cubic VPdNi₄ (space group F4̄3m) was studied in vdW-DF3-opt2 (remark: doubtful: the average over energy may be far from the value at the Fermi level itself, and can even change the other way), where its mean density of states in a window of roughly ±0.4 eV centred on EF equals 1.026 states/eV per atom.
Snᵢ× in hexagonal Zr₅Sn₃S (space group P6₃/mcm) (supercell size: 36 atoms) was studied in r2SCAN (remark: doubtful: the average over energy may be far from the value at the Fermi level itself, and can even change the other way), where its mean density of states in a window of roughly ±0.4 eV centred on EF equals 0.444 states/eV per atom.